At the DFT (r2SCAN) level, CuAlTeS (I2_12_12_1, #24) shows a constant-volume specific heat (Cv, 298 K) of 0.363 J/g·K. At the r2SCAN+rVV10 level, SrCaZnSbP (Cmc2_1, #36) shows a constant-volume specific heat (Cv, 298 K) of 0.343 J/g·K. According to DFT (r2SCAN), Mg2Si2AsP3 (C2) has a constant-volume specific heat (Cv, 298 K) of 0.617 J/g·K. According to r2SCAN+rVV10, ordered CdTe0.25Se0.5S0.25 (I-42m, #121) has a constant-volume specific heat (Cv, 298 K) of 0.249 J/g·K. According to DFT (r2SCAN), NaAuO2 (sodium aurate) (Cmcm, #63) has a constant-volume specific heat (Cv, 298 K) of 0.322 J/g·K. At the DFT (r2SCAN) level, AgZnScF6 (P-31c, #163) shows a constant-volume specific heat (Cv, 298 K) of 0.586 J/g·K. At the DFT (r2SCAN) level, In2TiO5 (indium titanate) (Pnma, #62) shows a constant-volume specific heat (Cv, 298 K) of 0.432 J/g·K. According to r2SCAN+rVV10, ordered Rb0.5K0.5ZnSb (P-3m1, #164) has a constant-volume specific heat (Cv, 298 K) of 0.291 J/g·K. According to DFT (r2SCAN), AgTi2(PO4)3 (silver titanium phosphate) (R-3c, #167) has a constant-volume specific heat (Cv, 298 K) of 0.607 J/g·K. At the DFT (r2SCAN) level, Ba2TiOF6 (Cc) shows a constant-volume specific heat (Cv, 298 K) of 0.475 J/g·K. At the r2SCAN+rVV10 level, Sr5As2OS (P4/mmm, #123) shows a constant-volume specific heat (Cv, 298 K) of 0.334 J/g·K. At the DFT (r2SCAN) level, BaGe2F6 (C2/c, #15) shows a constant-volume specific heat (Cv, 298 K) of 0.498 J/g·K. According to DFT (r2SCAN), CuAu-ordered In0.5Ga0.5P has a constant-volume specific heat (Cv, 298 K) of 0.360 J/g·K. At the DFT (r2SCAN) level, wurtzite AlP (P63mc) shows a constant-volume specific heat (Cv, 298 K) of 0.705 J/g·K. According to DFT (r2SCAN), MgCd2O3 (Cmc21) has a constant-volume specific heat (Cv, 298 K) of 0.407 J/g·K. According to DFT (r2SCAN), Tb3Si2S8I (C2/c, #15) has a constant-volume specific heat (Cv, 298 K) of 0.335 J/g·K.